First-principles data

With HSE06+D3(BJ), we obtain for CI3F3Ge (space group C2/m, #12) (lattice fixed to that of CI3F3Si) a theoretical electronic band gap of 2.60 eV.
With PBEsol, we obtain for Ba2SrI6 (space group P-62m, #189) a theoretical electronic band gap of 2.65 eV.
With HSE06, we obtain for stannite Cu2HgSnSe4 (space group I-42m, #121) ((001) in-plane biaxial strain of +1.2%) a theoretical electronic band gap of 0.26 eV. When unstrained Cu2HgSnSe4 (tetragonal, I-42m) is measured, the band gap is 0.17 eV.
With HSEsol+SOC, we obtain for MoCr3Al2C2 (space group P3m1, #156) a theoretical electronic band gap of 0.00 eV.
With vdW-DF2, we obtain for Zn4Pb3Se3Te4 (space group R3m, #160) a theoretical electronic band gap of 0.00 eV.
Calculations on Mg2LaAs2 (space group P-3m1, #164) ((0001) biaxial strain, ε_∥ = +4.5%, ε_⊥ = 0) with PBEsol yield a theoretical electronic band gap of 0.00 eV.
With HSE03, we obtain for tetragonal rutile SnO2 a theoretical electronic band gap of 2.42 eV. Experimentally, it has a band gap of 3.5 eV (rutile).
With HSE06, we obtain for CoNi6Ga (space group P4/mmm, #123) a theoretical electronic band gap of 0.00 eV.
With PBEsol, we obtain for In3Al2B3P8 (space group P222, #16) ((010) in-plane biaxial strain of -1%) a theoretical electronic band gap of 0.31 eV.
With HSE06, we obtain for CaGe4O9 (space group C2) (-0.5% biaxial strain in the (010) plane) a theoretical electronic band gap of 5.17 eV.
With B1WC, we obtain for SrFeBi2O6 (space group R3, #146) (remark: doubtful: the step to a band edge, which was taken from another method's bands, may not hold here) a theoretical electronic band gap of 0.62 eV.
Calculations on ScHfTaO6 (space group P-31c, #163) with EV93 yield a theoretical electronic band gap of 3.80 eV.
Calculations on Ti4CrN4 (space group I4/m, #87) ((001) in-plane biaxial strain of +2.4%) with HISS yield a theoretical electronic band gap of 0.00 eV.
With RS-DDH, we obtain for ordered Ga0.25Al0.75P (space group Amm2, #38) a theoretical electronic band gap of 2.24 eV.
Calculations on AuAg4CuSn4 (space group Pm, #6) (P = 1 GPa) with SCAN yield a theoretical electronic band gap of 0.00 eV.
Calculations on Ag2YGaGeO6 (space group C2, #5) (lattice fixed to that of Ag2InGaGeO6) with PBEsol yield a theoretical electronic band gap of 1.35 eV.